t-zirconia, under +3% shear between [100] and [001] / vdW-DF2 / energy relative to the unstrained cell: 0.287 meV/atom / shear stress: 0.249 GPa
MgGa2SiN4 (space group Pmm2) / DFT-r2SCAN / energy of formation: -0.89 eV per atom